Calculated properties

PET-OMat-S (machine-learned potential) predicts that rhombohedral BaHfCCl (R3m) has a lowest optical phonon at the zone centre (negative if imaginary) of 83.88 cm⁻¹.